First-principles data

(132) Ce2 Gd1 Rb8 S12 Ta1 surface (#5) by r²SCAN+rVV10 -> surface formation energy 0.37 J/m2
As17 Co4 Zr16 (#164) by r²SCAN -> cell volume per atom 19.3 Å³ per atom
InAlCl4 (I41/a), (112) surface by r²SCAN -> surface formation energy 0.08 J/m2
YIrB2 (Amm2), (111) surface by r²SCAN -> surface formation energy 1.18 J/m2
As3 Co2 Ge3 Ir1 (#7) by r²SCAN -> E_f -0.19 eV atom⁻¹
Ca1 Mg1 Te2 (#166) by r²SCAN -> bulk modulus B0 45 GPa
In1 Li2 Mg12 S16 Sc1 (#123) by r²SCAN -> cell volume per atom 17.8 Å³ per atom
Ag2 Be1 O4 (#129) by DD-r²SCANH with spin-orbit coupling -> calculated electronic band gap 1.82 eV
(301) Ag3 Zr1 surface (#139) by r²SCAN -> surface formation energy 1.38 J/m2
Y2GeTe4 (R-3m) by r²SCAN+rVV10 -> density 5.59 g/cm³, ΔE vs. competing phases 97 meV per atom, cohesion energy 4.38 eV atom⁻¹
NiSc5Nb6O24 (P2/c) by r²SCAN -> magnetic moment per atom 0.00 Bohr magnetons per atom
(111) Fe1 Ga4 Ni24 Si3 surface (#221) by r²SCAN -> surface formation energy 1.96 J/m2
Al7 As1 Cu24 (#221) by r²SCAN -> bulk modulus B0 149 GPa
Ba2MgAu3 (Pmmn) by r²SCAN -> E_f -0.74 eV atom⁻¹
Ir6Zn (I4/mmm) by r²SCAN -> shear modulus G 168 GPa, Young's modulus 427 GPa
Ge1 Ni4 O6 (#12) by r²SCAN+U -> shear modulus G 99 GPa, Young's modulus 250 GPa
ThNi2Ge2 (I4/mmm) by r²SCAN -> density 9.80 g/cm³, cohesion energy 5.32 eV atom⁻¹, density of states at the Fermi energy 0.498 per eV per atom
Al3 O6 V1 (#148) by HSE -> HSE06 bulk modulus 250 GPa, elastic shear modulus μ at the HSE06 level 138 GPa, modulus of elasticity (HSE06) 349 GPa
C1 Mg1 Sc2 (#166) by r²SCAN -> density 2.72 g/cm³, ΔE vs. competing phases -12 meV per atom, cohesion energy 4.80 eV atom⁻¹, density of states at the Fermi energy 0.36 per eV per atom
H3 N1 O7 P2 Si1 (#143) by r²SCAN+rVV10 -> cell volume per atom 9.5 Å³ per atom
Fe5 Mg3 Na2 O10 (#2) by r²SCAN+U+rVV10 -> shear modulus G 89 GPa, Young's modulus 225 GPa
NaBaLaWO6 (Pc) by HSE -> E_f -2.74 eV atom⁻¹
Hf3Au2B4 (P-3m1) by r²SCAN -> bulk modulus B0 186 GPa
Ba3 Cs1 Ir1 O13 Rb1 Ta3 (#63) by r²SCAN+rVV10 -> elongation of the Wulff polyhedron 1.02, equilibrium crystal shape (ECS) flatness 4.01, fraction of the Wulff shape covered by the predominant {hkl} family 69 %, Wulff-averaged surface energy 0.60 J/m2, formation energy of a 5 nm nanoparticle -2.753 eV atom⁻¹
Ba1 La2 Ni1 S2 (#164) by r²SCAN -> E_f -1.58 eV atom⁻¹
ScSb3Te6 (R-3m) by r²SCAN+rVV10 -> E_f -0.45 eV atom⁻¹
ZnGa2SiAs4 (I-42m) by r²SCAN+rVV10 -> magnetic moment per atom 0.00 Bohr magnetons per atom
EuSc22HfTe12S24 (Pmm2) by r²SCAN+rVV10 -> cell volume per atom 25.1 Å³ per atom
Dy1 Ge1 Ru1 Si1 (#11) by r²SCAN -> density 8.32 g/cm³, ΔE vs. competing phases -13 meV per atom, density of states at the Fermi energy 0.32 per eV per atom
Al1 Mg1 Sb1 Te1 (#31) by r²SCAN+rVV10 -> E_f -0.58 eV atom⁻¹
(21-31) B2 Tc3 Th1 surface (#191) by r²SCAN -> surface formation energy 2.14 J/m2
Cu1 Ge1 Nd1 (#109) by r²SCAN (remark: 4f moments left out; the magnetic order is undecided) -> magnetic moment per atom 0.07 Bohr magnetons per atom